Simulation summary

Compound, Space group, System, Method, Remark, Result
spinel tin(IV) nitride, Fd3̄m, "nitrogen on the tin site, Wyckoff site 8a, x = 0.12, y = 0.12, z = 0.12", HSE06, further charges may be stable, (+1/0) charge transition level above the VBM 1.64 eV; (+1/0) charge transition level below the CBM 0.00 eV
Sr3ScP3, P21/c, "Sr vacancy, site 4e at 0.31 0.74 0.79", HSE06, further charges may be stable, (+3/+2) charge transition level above the VBM 0.33 eV; (+3/+2) charge transition level below the CBM 2.02 eV; (+2/-2) charge transition level above the VBM 0.75 eV; (+2/-2) charge transition level below the CBM 1.60 eV
orthorhombic La₄O₈Si, Pnma, "substitutional carbon on the oxygen site, Wyckoff position 4c at (0.34, 0.25, 0.76)", r2SCAN with HSE06 band edges, further charges may be stable, (-1/-2) charge transition level above the VBM 3.49 eV; (-1/-2) charge transition level below the CBM 2.21 eV
cubic sodium platinum hydride (Na₂PtH₆), Fm3̄m, platinum self-interstitial, HSE06, -, (+3/+2) charge transition level above the VBM 0.74 eV; (+3/+2) charge transition level below the CBM 3.86 eV; (+2/+1) charge transition level above the VBM 2.01 eV; (+2/+1) charge transition level below the CBM 2.59 eV; (+1/0) charge transition level above the VBM 2.73 eV; (+1/0) charge transition level below the CBM 1.87 eV